compound, symmetry, case, theory, remark, result
MoCu, P4/mmm, -, r2SCAN, -, a 2.560 Å; cell parameter along the c axis 4.136 Å
Hf2SnS3Se3, P3m1, "Al incorporated on the Sn sublattice (AlSn), 1 of 4 replaced", LDA, doubtful, net spin magnetisation per cell 0.001 Bohr magnetons; largest local magnetic moment (spin contribution) 0.000 Bohr magnetons
Sn4S3SeTe4, P3m1, -, r²SCAN+D3(BJ)-ATM, -, electronic DOS in a window of about ±0.4 eV centered on the Fermi energy 0.248 states/eV per atom
AgC2N3, Pnma, "Mg incorporated on the Ag sublattice (MgAg), 1 of 8 replaced", PBEsol, doubtful: the cell isn't fully relaxed, substitution energy -2.17 eV
CoCu4NiAl6, P2/m, -, PBEsol, -, ΔHf -0.37 eV/atom
NiAuSn2, Pmmn, -, SevenNet-l3i5 (machine-learned potential), -, atomic volume 20.7 A^3/atom
Pt3Bi2Se2, I213, "Pb incorporated on the Pt sublattice (PbPt), 1 of 12 replaced", HSE06, -, electronic DOS in a window of about ±0.4 eV centered on the Fermi energy 0.250 states/eV per atom
ZrSnSe4, Cmc21, "Br substituting for Se (site 4 of 4), 1 in 24", rVV10, -, theoretical largest eigenvalue gap in the neighborhood of the Fermi level 0.364 eV; theoretical E_gap (HOMO-LUMO) 0.000 eV
Hf4BC3, Pm-3m, "N incorporated on the B sublattice (NB), 1 of 4 replaced", SevenNet-0 (machine-learned potential), -, substitution energy -3.81 eV
HfTa2Nb5N8, P1, "neutral vacancy on the N sublattice (VN) (site 1 of 8), 32-atom supercell", HSEsol, -, electronic DOS in a window of about ±0.4 eV centered on the Fermi energy 0.196 states/eV per atom
GaAl2PAs2(100) surface, Immm, d_slab = 3.6 Å, vdW-DF3-opt2, -, CBM depth below vacuum 4.82 eV
MgCr2Te4, Fd-3m, "neutral vacancy on the Cr sublattice (VCr), 28-atom supercell", PBEsol, "doubtful: the moment doesn't fit the electron count, so bands are partly filled on this k-mesh", net spin magnetisation per cell 18.56 Bohr magnetons; largest local magnetic moment (spin contribution) 3.070 Bohr magnetons
BaGaAl, P4/nmm, "In incorporated on the Ga sublattice (InGa), 1 of 8 replaced", LDA, doubtful: it includes the strain energy of another functional's geometry, substitution energy 0.24 eV
IrSn2(311) surface, Fm-3m, d_slab = 5.7 Å, HSEsol, -, work function φ 4.68 eV
Ti3Ta2Al2C3, R-3m, "neutral Al-on-Ti antisite defect (AlTi) (6-fold site), 40-atom supercell", HSE06, -, electronic DOS in a window of about ±0.4 eV centered on the Fermi energy 0.232 states/eV per atom
WNi3, Pm-3n, "Pt incorporated on the Ni sublattice (PtNi), Pt doping level: 16.7%", HSE06, -, electronic DOS in a window of about ±0.4 eV centered on the Fermi energy 0.308 states/eV per atom
Cr3GaC2, P63/mmc, -, BEEF-vdW, -, electronic DOS in a window of about ±0.4 eV centered on the Fermi energy 0.844 states/eV per atom; spin polarization around the Fermi energy 33.99 %; largest local magnetic moment (spin contribution) 1.462 Bohr magnetons
Mg2LaPt2(100) surface, I4/mmm, d_slab = 6.1 Å, r2SCAN, -, ⟨dNN⟩ 2.729 Å; height difference between the highest and lowest nuclei in the film 4.305 Å; minimum distance between any two atoms 2.603 Å
tetragonal Pt3Al, P4/mbm, "Li incorporated on the Al sublattice (LiAl), 1 of 8 replaced", SevenNet-l3i5 (machine-learned potential), -, substitution energy 1.17 eV
AcHO2, P21, -, HSE06, -, theoretical largest eigenvalue gap in the neighborhood of the Fermi level 4.995 eV; theoretical E_gap (HOMO-LUMO) 4.995 eV
Ti2Ni3PdSi2Ge2, C2, -, PET-OMat-S (machine-learned potential), -, B0 147 GPa
NbRh8(001) surface, I4/mmm, d_slab = 3.8 Å, PBEsol, -, work function φ 5.06 eV
V3Cu2, I4/mmm, "Ni incorporated on the Cu sublattice (Ni_Cu), 1 of 10 replaced", r2SCAN, -, electronic DOS in a window of about ±0.4 eV centered on the Fermi energy 0.756 states/eV per atom
Mg2V2O7, P-1, "As substituting for O (site 2 of 7), 7.14% As", PBEsol+DMFT, -, maximum long-time d-shell magnetic moment in the paramagnetic phase 0.993 Bohr magnetons; instantaneous d-shell moment (maximum over sites) 1.618 Bohr magnetons
NaCl-type NpSe(110) surface, -, d_slab = 6.0 Å, r2SCAN, doubtful: it includes the strain energy of another functional's geometry, surface energy σ 0.81 J/m2
K2LiAlP2, Ibam, -, WC, -, ΔHf -0.71 eV/atom
kesterite Cu2ZnGeS4, I-4, "Pt substituting for Ge, 1 in 4", HSE06, doubtful: it includes the strain energy of another functional's geometry, substitution energy 2.61 eV
Pt2Ni2Cu5Al(100) surface, C2, d_slab = 8.4 Å, r2SCAN, -, electronic DOS in a window of about ±0.2 eV centered on the Fermi energy 0.548 states/eV per atom
CdHg5Te6, P31m, -, r2SCAN, -, atomic volume 35.6 A^3/atom
NbSe2, P63/mmc, "Cu incorporated on the Nb sublattice (CuNb) (site 2 of 2), 1 of 12 replaced", r²SCAN+rVV10, -, substitution energy 4.00 eV
Mg3BN3, P4/mmm, "Pt incorporated on the B sublattice (PtB), 1 of 8 replaced", v2-sregTM, "doubtful: the moment doesn't fit the electron count, so bands are partly filled on this k-mesh", net spin magnetisation per cell 1.669 Bohr magnetons; largest local magnetic moment (spin contribution) 0.647 Bohr magnetons
Pt5Te, C2/m, -, vdW-DF3-opt2, -, atomic volume 16.5 A^3/atom